Task: estimate the DFT-HSE06 result for the Nb-Fe compound Nb5Fe in P4/mmm ((001) in-plane biaxial strain of +1.6%, no out-of-plane cell relaxation).
Answer: minimum optical phonon frequency ω_min at the Γ point (imaginary modes negative) -51.98 cm⁻¹

Task: estimate the PET-OMat-S+D3(BJ) (machine-learned potential) result for C6Br4O6Ru2 in C2/m (remark: without LO-TO splitting).
Answer: maximum zone-center phonon frequency (no LO-TO splitting) 2127 cm⁻¹